Simulation summary

- ordered SnS₁.₂₅Se₀.₇₅ [Pm, no. 6], Vac_S× (site 5 of 5), 24-atom cell, chemical potentials of the pure elements: PBE+D3(BJ) E_form 1.7 eV
- GeSn3PO7 [Pmm2], far pair: LDA (remark: doubtful: the moment doesn't fit the electron count, so bands are partly filled on this k-mesh) theoretical E_LUMO − E_HOMO 0.000 eV
- ordered Sn₀.₂₅Ge₀.₇₅ [P3m1, no. 156]: LDA density of electronic states g(E) within roughly 0.4 eV on either side of the Fermi level 0.103 states/eV per atom
- SiP, ultrathin sheet: PBEsol+D3 VBM depth below vacuum 5.7 eV